Computed values

crystal  symmetry  case  theory  remark  result
CaLa2In3  P-3m1, no. 164  -  r2SCAN meta-GGA  -  plasma frequency 3.11 eV; rms Fermi velocity 4.32 ×10⁵ m/s; resistivity times mean free path 23.8 ×10⁻¹⁶ Ω m²; lowest plasma frequency 3.09 eV; highest plasma frequency 3.12 eV; resistivity times mean free path along best axis 23.3 ×10⁻¹⁶ Ω m²
Rb2TiTeO6  R3  -  HSE06 hybrid DFT  -  theoretical least direct gap 3.91 eV; theoretical band gap with spin-orbit coupling 3.91 eV; theoretical least direct gap with spin-orbit coupling 3.91 eV
Gd3CuSnS7  P63, no. 173  -  HSE06 hybrid DFT  -  theoretical band gap 2.6 eV
Y2RhIr4Ge3  P-4m2, no. 115  -  r2SCAN meta-GGA  -  permittivity at 633 nm (ε1) 0.41; permittivity at 633 nm (ε2) 20
Mg5Te4Se  P3m1, no. 156  -  r2SCAN + SOC  -  valence spin splitting 0.00 meV; conduction spin splitting 0.00 meV
Ba3Si2P4  C2/c, no. 15  -  r2SCAN+rVV10  -  shear modulus 27.3 GPa; Young's modulus 68.6 GPa; Poisson ratio 0.26; density 3.88 g/cm³; hydrostatic bulk modulus 47.1 GPa; universal anisotropy index 0.71
NiCoCrO4  P4122  -  r2SCAN+U  -  field gradient Vzz (Ni) -0.94 ×10²¹ V/m²; field gradient's asymmetry (Ni) 0.89; quadrupole coupling size (Ni) 3.69 MHz; highest NQR line (Ni) 2.08 MHz; field gradient Vzz (Co) 15.1 ×10²¹ V/m²; field gradient's asymmetry (Co) 0.38
Pd3Al7  Im-3m, no. 229  -  r2SCAN meta-GGA  -  mean Bader basin volume (Pd) 31.1 Å³; mean Bader basin volume (Al) 10.4 Å³
PuNi5  P6/mmm, no. 191  -  r2SCAN meta-GGA  -  nearest neighbours (Ni–Ni) 2.41 Å; nearest neighbours (Pu–Ni) 2.80 Å
SrCaCdAsP  Cmc21, no. 36  -  r2SCAN+rVV10  -  quadrupole coupling size (Ca) 1.47 MHz; highest NQR line (Ca) 0.310 MHz; field gradient Vzz (Cd) 6.57 ×10²¹ V/m²; field gradient's asymmetry (Cd) 0.24; field gradient Vzz (As) -11.1 ×10²¹ V/m²; field gradient's asymmetry (As) 0.02
Fe2Rh3Ir5  C2/m, no. 12  -  r2SCAN meta-GGA  -  sizes of spin moments (with spin-orbit coupling, Fe) 3.23 μB
SrCa3Mg4  P4/mmm, no. 123  -  r2SCAN meta-GGA  metallic, and in good metals electrons carry most of the heat  bulk over shear modulus 1.67; longitudinal sound speed 4.80 km/s; transverse sound speed 2.76 km/s; mean sound speed 3.07 km/s; Debye temperature 286 K; minimum lattice thermal conductivity 0.56 W/(m K)
Fr2K4Zn2O5  C2/m  -  r2SCAN meta-GGA  -  mean electron mass 0.38 electron masses
Mg2PdGa8  P4/mmm  -  r2SCAN meta-GGA  -  mean Bader charge (Mg) 1.59 e; mean Bader charge (Pd) -0.89 e; mean Bader charge (Ga) -0.29 e
CrCoNiRh  Pmmm, no. 47  -  r2SCAN meta-GGA  -  mean interband ε2 from 800 to 2500 nm 45
MgPdPtZn  I-4m2, no. 119  -  r2SCAN meta-GGA  -  field gradient Vzz (Mg) -0.59 ×10²¹ V/m²; field gradient's asymmetry (Mg) 0.00; quadrupole coupling size (Mg) 2.86 MHz; highest NQR line (Mg) 0.858 MHz; field gradient Vzz (Pd) 6.12 ×10²¹ V/m²; field gradient's asymmetry (Pd) 0.00
MgCuP  Pnma, no. 62  -  r2SCAN meta-GGA  -  quadrupole coupling size (Cu) 3.38 MHz; highest NQR line (Cu) 1.71 MHz; field gradient Vzz (P) 2.90 ×10²¹ V/m²; field gradient's asymmetry (P) 0.66
NaIn3F6  Fm-3m, no. 225  -  r2SCAN meta-GGA  -  mean electron mass 0.52 electron masses
KIr2As2  I4/mmm, no. 139  -  r2SCAN meta-GGA  -  theoretical band gap 0.0 eV
Ti5Zn2Sn  I4/mmm, no. 139  -  r2SCAN meta-GGA  -  energy of formation -0.3 eV per atom
Mn2ZnN  Cmcm, no. 63  -  r2SCAN meta-GGA  -  log moment slope with log volume 0.88; hydrostatic bulk modulus 101 GPa
Sr3O2(SO4)  Cmc21, no. 36  -  r2SCAN meta-GGA  -  mean electron mass 0.51 electron masses
Cs2HfCl4F2  C2/m  -  r2SCAN+rVV10  -  distance to the next valence band 0.22 eV
Rb2SnVI6  Fm-3m  -  r2SCAN+U+rVV10 shifted to the HSE06 gap  -  refractive index at long wavelengths 2.16; electronic permittivity 4.67; refractive index at 589 nm 2.32; Abbe number 8.3; onset of direct absorption at 1 per μm 3.14 eV; theoretical onset above band gap 0.15 eV
Ba7Au4O  C2/m, no. 12  -  HSE06 hybrid DFT  -  theoretical band gap 0.0 eV
RbEuBr3  I4/mcm  151Eu Mössbauer spectrum  r2SCAN+rVV10  -  isomer shift against EuF3 (Eu) -13.4 mm/s; quadrupole coupling (Eu) 2.04 mm/s; field gradient Vzz (Eu) 1.62 ×10²¹ V/m²; field gradient's asymmetry (Eu) 0.00
Pd3HgH  Pm-3m, no. 221  -  r2SCAN meta-GGA  -  electrons per atom (filled shells, Pd 4d) 9.5; band centre from the Fermi level (filled shells, Pd 4d) -2.22 eV; electrons per atom (filled shells, Hg 5d) 9.9; band centre from the Fermi level (filled shells, Hg 5d) -7.15 eV; electrons per atom (filled shells, H 1s) 1.1; band centre from the Fermi level (filled shells, H 1s) -6.95 eV
AgCu3Co4O12  Im-3, no. 204  -  r2SCAN+U  -  field gradient Vzz (Ag) 0.40 ×10²¹ V/m²; field gradient's asymmetry (Ag) 0.28; field gradient Vzz (Cu) -13.1 ×10²¹ V/m²; field gradient's asymmetry (Cu) 0.14; quadrupole coupling size (Cu) 69.7 MHz; highest NQR line (Cu) 35.0 MHz
Cs2EuP4O12  I-4  -  r2SCAN meta-GGA  -  nearest neighbours (P–O) 1.48 Å; nearest neighbours (Eu–O) 2.61 Å; nearest neighbours (Cs–O) 3.00 Å
C20H24Cd2Cl4N2O4  P-1, no. 2  -  r2SCAN+rVV10  -  mean Bader charge (N) -1.13 e; mean Bader charge (H) 0.15 e; mean Bader charge (Cd) 1.28 e; mean Bader charge (C) 0.20 e; mean Bader charge (O) -1.26 e; mean Bader charge (Cl) -0.67 e
RhIBr2  C2/m, no. 12  -  r2SCAN+rVV10  -  field gradient Vzz (Br) -41.3 ×10²¹ V/m²; field gradient's asymmetry (Br) 0.30; quadrupole coupling size (Br) 309 MHz; highest NQR line (Br) 157 MHz
TiTa3N4  Pm-3m, no. 221  -  r2SCAN meta-GGA  -  nearest neighbours (Ta–N) 2.18 Å; nearest neighbours (Ti–N) 2.18 Å